monoclinic NbTaO5 (space group Cm), point defect v_Ta (q = 0), supercell size: 28 atoms
functional: r²SCAN
remark: doubtful: the moment doesn't fit the electron count, so bands are partly filled on this k-mesh
calculated largest spacing between adjacent energy levels near the Fermi level: 1.078 eV
calculated E_LUMO − E_HOMO: 0.000 eV